Calculated properties

* W-Cr compound W2Cr (#63): DFT-r2SCAN ħω_p (intraband, unscreened) 5.91 eV, minimum unscreened plasma energy over polarizations 5.66 eV, fraction of incident sunlight absorbed by an opaque specimen 37 %, daylight transmission at 10 nm thickness 15 %, spectral width of the indefinite-permittivity range 0.00 eV, avg. Im ε_inter for λ from 800 to 2500 nm 42
* hafnium titanium indium carbide Hf2TiInC (#123): DFT-r2SCAN bulk modulus K 150 GPa
* Sc-Mg-Au-Cd compound Sc2Mg2AuCd3 (#115): DFT-r2SCAN ħω_p (intraband, unscreened) 4.71 eV, minimum unscreened plasma energy over polarizations 4.47 eV, energy of the lowest plasmon mode 10.26 eV, LSPR quality factor −ε′/ε″ (λ = 633 nm) 0.25, fraction of incident sunlight absorbed by an opaque specimen 41 %, daylight transmission at 10 nm thickness 40 %
* calcium nickel rhodium phosphide Ca2Ni3RhP4 (#115): DFT-r2SCAN net magnetic moment μ 0.00 Bohr magnetons per atom
* AlGeTe3 (#162): r2SCAN+rVV10 shear modulus G 16.6 GPa, Young modulus 41.8 GPa, Poisson's ratio σ 0.26, ρ 5.37 g cm⁻³, incompressibility K 23.0 GPa, universal elastic anisotropy index 4.9
* lanthanum zinc iodide La2Zn2I (#166): r2SCAN+rVV10 shortest Zn–Zn distance 2.55 Å, minimum lanthanum–zinc bond distance d_min 3.11 Å, minimum lanthanum–iodine bond distance d_min 3.44 Å
* sodium cobalt ruthenium chloride NaCoRuCl6 (#5): r2SCAN+U cell volume per atom 22.8 A^3/atom
* lithium rhodium silicide Li2RhSi2 (#166): DFT-r2SCAN interband imaginary permittivity ε″ at 0.5 eV 11, interband imaginary permittivity ε″ at 0.75 eV 6.7, interband imaginary permittivity ε″ at 1 eV 6.1, interband imaginary permittivity ε″ at 1.25 eV 4.9, interband imaginary permittivity ε″ at 1.5 eV 6.0, interband imaginary permittivity ε″ at 2 eV 13
* Sc-Fe-Os compound ScFeOs (#74): DFT-r2SCAN ε_1 at 633 nm -2.8, imaginary dielectric function ε_2(633 nm) 26
* scandium palladium silicide ScPd2Si (#63): DFT-r2SCAN 11 component of the elastic stiffness tensor in Voigt notation 182 GPa, 12 component of the elastic stiffness tensor in Voigt notation 141 GPa, 13 component of the elastic stiffness tensor in Voigt notation 120 GPa, 22 component of the elastic stiffness tensor in Voigt notation 223 GPa, 23 component of the elastic stiffness tensor in Voigt notation 70.4 GPa, 33 component of the elastic stiffness tensor in Voigt notation 300 GPa
* Li16N8Nb2O (#148): DFT-r2SCAN ab-plane effective electron mass 1.2 m₀, c-axis electron effective mass 1.3 m₀
* C26H38N4NiO4 (#2): DFT-HSE06 calculated bandgap energy 3.07 eV